First-principles data

PBEsol on r2SCAN+rVV10 geometries run on perovskite phase of TbScO₃, orthorhombic Pnma, fully relaxed, pseudocubic setting with a ≤ b ≤ c (remark: not checked against measurements) finished: mean Born effective charge Z*aa of O = -2.70 e, average Born dynamical charge of O along b = -2.70 e, ⟨Z*cc⟩ of O = -2.47 e
PBEsol on r2SCAN+rVV10 geometries run on CaTiO₃-based perovskite alloy with 2 La on the Ca sublattice and 2 Ga on the Ti sublattice per 8 formula units, one quasi-random atomic arrangement, vanishing stress tensor, symmetry Pm, pseudo-cubic axes a, b, c from shortest to longest (remark: not checked against measurements) finished: mean Born effective charge Z*aa of O = -2.93 e, average Born dynamical charge of O along b = -2.93 e, ⟨Z*cc⟩ of O = -2.88 e
PBEsol on r2SCAN+rVV10 geometries run on rutile (TiO₂)_16 cell with Be occupying 1 of the Ti sites and 1 of the interstitial sites, lowest-energy configuration found, zero stress, space group C2/m, axes of the ideal rutile cell with a ≤ b (remark: not checked against measurements; the rutile cell is partly reconstructed; the rutile cell can't hold a distortion that may lower it) finished: mean Born effective charge Z*aa of O = -2.87 e, average Born dynamical charge of O along b = -3.02 e, ⟨Z*cc⟩ of O = -3.48 e
PBEsol on r2SCAN+rVV10 geometries run on perovskite phase of SrSnO₃, (111) film at 0% biaxial strain, space group Pnma, pseudocubic axes a ≤ b ≤ c (remark: not checked against measurements) finished: mean Born effective charge Z*aa of O = -2.26 e, average Born dynamical charge of O along b = -2.28 e, ⟨Z*cc⟩ of O = -2.28 e
PBEsol on r2SCAN+rVV10 geometries run on perovskite-type SrTiO₃/BaZrO₃ superlattice with (111) interfaces, 3 and 1 cation planes in turn, stress-free, space group R3, pseudocubic axes a ≤ b ≤ c (remark: not checked against measurements) finished: mean Born effective charge Z*aa of O = -3.17 e, average Born dynamical charge of O along b = -3.17 e, ⟨Z*cc⟩ of O = -3.17 e
PBEsol on r2SCAN+rVV10 geometries run on anatase TiO2 with 2 Al for Ti and 1 O vacancy in 12 formula units, one quasi-random cell, stress-free, space group P1, the ideal anatase cell's axes a ≤ b (remark: not checked against measurements) finished: mean Born effective charge Z*aa of O = -2.94 e, average Born dynamical charge of O along b = -2.67 e, ⟨Z*cc⟩ of O = -2.64 e
PBEsol on r2SCAN+rVV10 geometries run on Zr-substituted anatase TiO₂ (1 Zr on Ti sites per 8 formula units), (101) film at -2% biaxial strain, space group Cm, the ideal anatase cell's axes (remark: not checked against measurements) finished: mean Born effective charge Z*aa of O = -3.07 e, average Born dynamical charge of O along b = -3.29 e, ⟨Z*cc⟩ of O = -2.76 e
PBEsol on r2SCAN+rVV10 geometries run on perovskite KNbO3, (001) film at +3% biaxial strain, space group Amm2, pseudocubic axes a ≤ b (remark: not checked against measurements) finished: mean Born effective charge Z*aa of O = -2.57 e, average Born dynamical charge of O along b = -2.57 e, ⟨Z*cc⟩ of O = -3.21 e